wurtzite GaN co-doped with Sr (25% of cation sites) and Ti (25% of cation sites), zero pressure, one Ga24Sr12Ti12N48 SQS by r2SCAN+rVV10 -> unit-cell volume per cation site 26.95 Å3, unit-cell c/a ratio 1.567, internal parameter u averaged over the cell 0.3885
ZrO2:Ga (Pca2₁, 12.5% cation-site substitution, 3.12% of O sites vacant for charge balance), in-plane lattice fixed to the polar phase's (111) plane at 0% biaxial strain, most stable orientation of this phase, one Zr28Ga4O62 special quasirandom structure by r2SCAN+rVV10 (remark: the best-oriented polar phase is strongly distorted) -> unit-cell volume per cation site 33.72 Å3, σ∥ (mean in-plane stress, tensile positive) 0.2 GPa
wurtzite GaN co-doped with Ca (16.7% of cation sites) and Zr (16.7% of cation sites), (0001) film, in-plane biaxial strain 0%, a single quasi-random Ga32Ca8Zr8N48 configuration by r2SCAN+rVV10 -> unit-cell volume per cation site 25.80 Å3, unit-cell c/a ratio 1.577, internal parameter u averaged over the cell 0.3861, σ∥ (mean in-plane stress, tensile positive) 0.0 GPa
hexagonal wurtzite AlN with a cation-site Hf fraction of 2.08% and an anion-site C fraction of 2.08%, no applied stress, one quasirandom Al47HfCN47 supercell, single-domain homogeneous reversal by way of the h-BN-type structure by r2SCAN+rVV10 -> volume per cation site at the transition state 19.83 Å3, c/a ratio at the transition state 1.304, calculated bandgap energy (at the transition state) 3.77 eV
Gd:HfO2 in the non-polar Pbcn phase, with Gd on 6.25% of cation sites and compensating V_O on 1.56% of O sites, in-plane lattice fixed to the polar phase's (111) plane at +2% biaxial strain, most stable orientation of this phase, one Hf30Gd2O63 special quasirandom structure by r2SCAN+rVV10 -> unit-cell volume per cation site 35.91 Å3, σ∥ (mean in-plane stress, tensile positive) 3.5 GPa
HfO2:Y (Pca2₁, 12.5% cation-site substitution, 3.12% of O sites vacant for charge balance), (111) film, εxx = εyy = 0%, single SQS cell (Hf28Y4O62), lowest unconstrained switching pathway found, 32 f.u. switched by r2SCAN+rVV10 -> volume per cation site at the transition state 33.78 Å3, calculated bandgap energy (at the transition state) 4.52 eV
polar orthorhombic (Pca21) Hf0.5Zr0.5O2 with Mg on 3.12% of the cation sites and compensating vacancies on 1.56% of the O sites, (001) film at +3% biaxial strain, one quasi-random Zr16Hf15MgO63 cell, uniform polarization reversal with oxygen crossing the cation planes, through Pbcm by r2SCAN+rVV10 -> volume per cation site at the transition state 33.76 Å3, calculated bandgap energy (at the transition state) 3.47 eV
wurtzite AlN co-doped with Zn (16.7% of cation sites) and Ti (16.7% of cation sites), film orientation (0001), biaxial strain -1%, one Al32Zn8Ti8N48 SQS, switching path: uniform, via layered hexagonal by r2SCAN+rVV10 -> volume per cation site at the transition state 19.41 Å3, c/a ratio at the transition state 1.459, calculated bandgap energy (at the transition state) 0.66 eV
hexagonal wurtzite Al0.67Sc0.33N with a cation-site Ti fraction of 8.33% and an anion-site C fraction of 8.33%, no applied stress, one quasirandom Al28Sc16Ti4C4N44 supercell, single-domain homogeneous reversal by way of the h-BN-type structure by r2SCAN+rVV10 -> volume per cation site at the transition state 22.44 Å3, c/a ratio at the transition state 1.286, calculated bandgap energy (at the transition state) 1.21 eV
antipolar orthorhombic (Pbca) HfO2 with La on 12.5% of the cation sites and compensating vacancies on 3.12% of the O sites, with the dopants clustered on neighbouring sites, no applied stress or strain, modeled with a Hf28La4O62 cell by r2SCAN+rVV10 -> unit-cell volume per cation site 34.35 Å3
Hf0.5Zr0.5O2:Ba (Pca2₁, 3.12% cation-site substitution, 1.56% of O sites vacant for charge balance), ε = -3% (biaxial), (001) film, Zr16Hf15BaO63 SQS supercell, uniform P reversal, oxygen moving across the cation planes via a Pbcm structure by r2SCAN+rVV10 -> volume per cation site at the transition state 32.50 Å3, calculated bandgap energy (at the transition state) 4.14 eV
cubic zinc-blende AlN with 16.7% of the cations substituted by In and 16.7% by La, zero pressure, one Al32In8La8N48 SQS by r2SCAN+rVV10 -> unit-cell volume per cation site 25.20 Å3
polar orthorhombic (Pca21) HfO2 with Y on 3.12% of the cation sites and V on 3.12% of the cation sites, stress-free, one quasi-random Hf30YVO64 cell, uniform polarization reversal with the polar and spacer layers swapping roles by r2SCAN+rVV10 (remark: another path to the same state is lower) -> volume per cation site at the transition state 35.21 Å3, calculated bandgap energy (at the transition state) 2.40 eV
Mg-Ti co-doped h-BN-like GaN (16.7% Mg, 16.7% Ti of cation sites), constrained to be planar, epitaxially strained to the (0001) plane of the wurtzite phase at -2% biaxial strain, single Ga32Mg8Ti8N48 SQS by r2SCAN+rVV10 -> unit-cell volume per cation site 21.90 Å3, unit-cell c/a ratio 1.596, σ∥ (mean in-plane stress, tensile positive) -30.2 GPa
antipolar Pbca phase of HfO2 with Ba and Nb substituted on 6.25% and 12.5% of the cation sites, respectively, zero pressure, one Hf26Nb4Ba2O64 SQS by r2SCAN+rVV10 -> unit-cell volume per cation site 33.57 Å3
wurtzite AlN with Mg on 8.33% of the cation sites and Zr on 8.33% of the cation sites, (0001) film at -3% biaxial strain, one quasi-random Al40Mg4Zr4N48 cell, uniform polarization reversal through the layered hexagonal structure by r2SCAN+rVV10 -> volume per cation site at the transition state 19.36 Å3, c/a ratio at the transition state 1.532, calculated bandgap energy (at the transition state) 2.23 eV
antipolar o-HfO2 (Pbca) with 3.12% Mg cation substitution compensated by 1.56% vacancies on the O sublattice, in-plane lattice fixed to the polar phase's (001) plane at +2% biaxial strain, most stable orientation of this phase, one Hf31MgO63 special quasirandom structure by r2SCAN+rVV10 -> unit-cell volume per cation site 33.52 Å3, σ∥ (mean in-plane stress, tensile positive) 7.0 GPa
Hf0.5Zr0.5O2:Mg (Pca2₁, 6.25% cation-site substitution, 3.12% of O sites vacant for charge balance), uniform switching with polar-spacer interchange, (001) film, ε_biax = 0%, one quasirandom Hf15Zr15Mg2O62 cell by r2SCAN+rVV10 -> volume per cation site at the transition state 33.43 Å3, calculated bandgap energy (at the transition state) 4.32 eV
wurtzite AlN co-doped with Ca (8.33% of cation sites) and Sn (8.33% of cation sites), no applied stress, one quasirandom Al40Ca4Sn4N48 supercell, single-domain homogeneous reversal by way of the h-BN-type structure by r2SCAN+rVV10 -> volume per cation site at the transition state 21.21 Å3, c/a ratio at the transition state 1.274, calculated bandgap energy (at the transition state) 2.41 eV
wurtzite GaN co-doped with Li (4.17% of cation sites) and P (4.17% of cation sites), no applied stress, one quasirandom Ga44Li2P2N48 supercell, single-domain homogeneous reversal by way of the h-BN-type structure by r2SCAN+rVV10 -> volume per cation site at the transition state 21.97 Å3, c/a ratio at the transition state 1.437, calculated bandgap energy (at the transition state) 1.67 eV
polar orthorhombic (Pca21) Hf0.5Zr0.5O2 with Sc on 6.25% of the cation sites and Cl on 3.12% of the anion sites, stress-free, one quasi-random Hf15Zr15Sc2O62Cl2 cell, lowest unconstrained path found for polarization reversal in 32 formula units by r2SCAN+rVV10 -> volume per cation site at the transition state 33.74 Å3, calculated bandgap energy (at the transition state) 4.32 eV
Pca2₁ Hf0.5Zr0.5O2 with La on 6.25% and Ta on 6.25% of the cation sites, (001) film, εxx = εyy = +2%, single SQS cell (Hf14Zr14La2Ta2O64), lowest unconstrained switching pathway found, 32 f.u. switched by r2SCAN+rVV10 -> volume per cation site at the transition state 35.39 Å3, calculated bandgap energy (at the transition state) 4.23 eV
wurtzite AlN with Mg on 25% of the cation sites and Zr on 25% of the cation sites, with the dopants confined to every second basal plane, stress-free, Al24Mg12Zr12N48 cell by r2SCAN+rVV10 -> unit-cell volume per cation site 24.36 Å3, unit-cell c/a ratio 1.563, internal parameter u averaged over the cell 0.3885
wurtzite AlN with Zr on 6.25% of the cation sites and compensating vacancies on 2.08% of the cation sites, (0001) film at 0% biaxial strain, one quasi-random Al44Zr3N48 cell, uniform polarization reversal through the layered hexagonal structure by r2SCAN+rVV10 -> volume per cation site at the transition state 19.05 Å3, c/a ratio at the transition state 1.409, calculated bandgap energy (at the transition state) 2.84 eV
wurtzite ZnS doped with 50% Cd on the cation sites, zero pressure, one Zn24Cd24S48 SQS by r2SCAN+rVV10 -> unit-cell volume per cation site 44.04 Å3, unit-cell c/a ratio 1.634, internal parameter u averaged over the cell 0.3754
oxygen-deficient ferroelectric o-phase ZrO2 (Pca2_1), uncompensated, O-site vacancy fraction 1.56%, (001) film, 0% biaxial strain, Zr32O63 supercell, uniform polarization reversal via the tetragonal phase by r2SCAN+rVV10 -> volume per cation site at the transition state 33.97 Å3, calculated bandgap energy (at the transition state) 1.61 eV
antipolar o-ZrO2 (Pbca) with 6.25% Mg cation substitution compensated by 3.12% vacancies on the O sublattice, in-plane lattice fixed to the polar phase's (001) plane at -2% biaxial strain, most stable orientation of this phase, one Zr30Mg2O62 special quasirandom structure by r2SCAN+rVV10 -> unit-cell volume per cation site 33.39 Å3, σ∥ (mean in-plane stress, tensile positive) -1.5 GPa
Pca21-phase HfO2 with strontium on 3.12% of its cation sites, 1.56% of its O sites vacant to compensate and a further 1.56% vacant without compensation, stress-free, one Hf31SrO62 SQS, homogeneous ferroelectric reversal, oxygen shifting across the cation planes via the Pbcm phase by r2SCAN+rVV10 -> volume per cation site at the transition state 32.44 Å3, calculated bandgap energy (at the transition state) 1.70 eV
polar orthorhombic (Pca21) ZrO2, (101) film at +3% biaxial strain, uniform polarization reversal with the polar and spacer layers swapping roles by r2SCAN+rVV10 -> volume per cation site at the transition state 34.94 Å3, calculated bandgap energy (at the transition state) 4.49 eV
polar orthorhombic (Pca21) ZrO2 with Ca on 6.25% of the cation sites and compensating vacancies on 3.12% of the O sites, (001) film at 0% biaxial strain, one quasi-random Zr30Ca2O62 cell by r2SCAN+rVV10 (remark: the polar phase is strongly distorted) -> unit-cell volume per cation site 34.12 Å3, mean polar off-site displacement of the anion sublattice from fluorite 0.180 angstrom, σ∥ (mean in-plane stress, tensile positive) 0.0 GPa
layered hexagonal (held flat) AlN with Li on 12.5% of the cation sites and Hf on 25% of the cation sites, stress-free, one quasi-random Al30Hf12Li6N48 cell by r2SCAN+rVV10 -> unit-cell volume per cation site 21.94 Å3, unit-cell c/a ratio 1.241
Pbcn-phase HfO2 with Sc and W substituting 12.5% and 6.25% of the cations, respectively, zero pressure, one Hf26Sc4W2O64 SQS by r2SCAN+rVV10 -> unit-cell volume per cation site 36.19 Å3